DFT results

- clean TiN (100) facet, reaction MoCl5 → MoCl4* + Cl* at a full inhibitor layer of benzenethiol (bound by PhSH → C6H5S* + ½ H2; 2.8 per nm²), lateral cell area 1.78 nm², under 10 Pa of gas: transition-state theory on rev-vdW-DF2//r²SCAN+rVV10 (remark: not checked against measurements; a lower path may exist; from a constrained structure, not a true saddle; the inhibitors move aside, over an unknown barrier; the rate leaves out the wait in a deeper state, so may be far too fast; the top may be a constrained point on the way into the layer; with estimated vibrations) Arrhenius activation energy of the surface reaction starting from the adsorbed state at 400 °C 2.04 eV, base-10 logarithm of the unimolecular rate constant from the adsorbed state in s⁻¹ at 400 °C -0.7, log10 of the back-reaction rate constant in s⁻¹ at 400 °C -1.0, log10 of the reactive sticking coefficient at 400 °C -2.3
- amorphous HfO2 with 6.7 OH per nm², reaction [C6H6N]* + GaCl3 → Cl* + [C6H6N]GaCl2 at a full inhibitor layer of aniline (bound by aniline + OH* → C6H6N* + H2O; 4.2 per nm²), 1.19 nm² cell, gas at 10 Pa: transition-state theory on HSE06-D3(BJ)//r²SCAN+rVV10 (remark: not checked against measurements; from a constrained structure, not a true saddle; one patch of a glass that a learned potential made; the top may be a constrained point on the way into the layer; with estimated vibrations) Arrhenius activation energy of the surface reaction starting from the adsorbed state at 250 °C 1.03 eV, base-10 logarithm of the unimolecular rate constant from the adsorbed state in s⁻¹ at 250 °C 3.2, log10 of the reactive sticking coefficient at 250 °C -4.6